Simulation summary

tetragonal Sc2CoO4 in P4_122, No. 91, neutral V_O center
functional: r2SCAN+U
change in net magnetic moment per vacancy: 0.00 μB

orthorhombic Ti4ScN5 in Immm, No. 71, neutral V_N center
functional: r²SCAN
change in net magnetic moment per vacancy: 0.00 μB